We ran PBEsol ΔSCF on r²SCAN+rVV10 geometries on an F atom (bonded to C, and to Si of the surface) of intact adsorbed octafluorocyclobutane on β-Si<sub>3</sub>N<sub>4</sub> (0001) surface without adsorbates (coverage 0.67 × 10¹⁴ cm⁻²) (remark: its lab check passed, but had no case like this; the surface is metastable, as it has a lower form; at best metastable, as a reacted form is lower) and found that its core-level F 1s binding energy (from the vacuum level of the adsorbate-free surface, calibrated to one measured line) is 694.70 eV. When the etch step (*Ge)(*GeF)2GeF + HCl(g) → (*Ge)(*GeF)GeClF + *GeHF (HCl breaking the Ge-Ge chain bond) on F/Ge(110) at a coverage of one F on every top-layer Ge atom (computational cell spanning 1.36 nm² in the surface plane) is calculated with RPBE//r²SCAN+rVV10 (remark: not checked against measurements), the adsorption energy before reaction (negative if bound) is 0.10 eV and the reaction energy (from the separated reactants to the product) is 1.27 eV. We ran harmonic transition-state theory on rev-vdW-DF2 on the surface reaction Al(N(CH<sub>3</sub>)<sub>2</sub>)F(ads) → Al(N(CH<sub>3</sub>)<sub>2</sub>)(ads) + F(ads) on Ni<sub>2</sub>Al<sub>3</sub>(10-11) with Al termination (remark: this method missed its lab check on barriers) and found that its log10 of the forward rate constant in s⁻¹ (200 °C) is 5.1, its log10 of the forward rate constant in s⁻¹ (300 °C) is 6.3, its log10 of the forward rate constant in s⁻¹ (400 °C) is 7.2 and its log10 of the backward rate constant in s⁻¹ (300 °C, per site at unit coverages) is 7.4. We ran harmonic transition-state theory on RPBE//rev-vdW-DF2 on the surface reaction CHCCHCHCC(ads) + O(ads) → CCCHCHCC(ads) + OH(ads) on Rh(100) and found that its log10 of the forward rate constant in s⁻¹ (200 °C, per site at unit coverages) is 0.0, its log10 of the forward rate constant in s⁻¹ (300 °C, per site at unit coverages) is 2.3, its log10 of the forward rate constant in s⁻¹ (400 °C, per site at unit coverages) is 3.8 and its log10 of the backward rate constant in s⁻¹ (300 °C, per site at unit coverages) is 2.3. When an O atom (neighbours Ga at 1.82 Å (which has 3 O), In at 2.15 Å (5 O), In at 2.20 Å (6 O); 3.65 Å from the defect) at an O vacancy holding one H (charge 0; as H on metal; the missing O was bonded to 1 In, 1 Ga and 2 Zn; nearest metals Zn at 1.9 Å, Ga at 1.9 Å, Zn at 2.4 Å, In at 2.4 Å and Ga at 2.6 Å) in a-In–Ga–Zn–O with cation ratio In:Ga:Zn = 3:2:1 is calculated with LAK on r²SCAN geometries (remark: a learned potential made the glass; this form is never the stable one in HSE06), the net s spin on the atom (in its PAW sphere) is 0.003 electrons and the net p spin on the atom (in its PAW sphere) is 0.064 electrons. We ran DFT (r2SCAN) on a Zn atom (neighbours O at 2.02, 2.03, 2.03 and 2.17 Å; H at 1.83 Å; nearest metal Zn at 2.96 Å; 1.83 Å from the defect) at interstitial H (charge -1; as H on metal; nearest metals Zn at 1.8 Å, In at 2.0 Å, Zn at 2.6 Å, Ga at 2.8 Å and Ga at 2.9 Å) in a-In–Ga–Zn–O with cation ratio In:Ga:Zn = 1:3:2 (remark: not checked against measurements; a learned potential made the glass; usually not the lowest form at this charge; without the cell's charged background, about 0.2 eV higher per unit of positive charge; with the core hole its sign may differ) and found that its initial-state Zn 1s binding-energy shift (relative to its element's mean in the defect-free film) is 0.16 eV and its initial-state Zn 1s binding-energy shift (relative to the same atom without the defect) is -0.18 eV. When the band of the bend of CH bonded to two C and Hf (mixed with the C-C stretch of CH bonded to two C and Hf; the 2nd highest in wavenumber of 6 such; 3 modes per cell) at the reacting site after the step Si-H* + Hf(MeCp)2Me(OMe) → Si-Hf(MeCp)2(OMe)* + CH4 on H-passivated Si(100)-2×1 surface made up of H–Si–Si–H dimers (cell covering 1.2 square nanometres) is calculated with r²SCAN+rVV10 (remark: the product may have lower forms), the harmonic wavenumber (intensity-weighted mean) is 1249 cm-1 and the harmonic wavenumber with D in place of H is 1047 cm-1. When carbon incorporated on the yttrium sublattice in beta-yttrium trifluoride is calculated with DFT (r2SCAN) (remark: the spin is unsure), the unpaired electrons (charge +1) is 0.0, the unpaired electrons (charge -1) is 0.0, the unpaired electrons (charge -2) is 1, the unpaired electrons (charge -3) is 2, the unpaired electrons (charge -4) is 1 and the unpaired electrons (charge -5) is 0.0.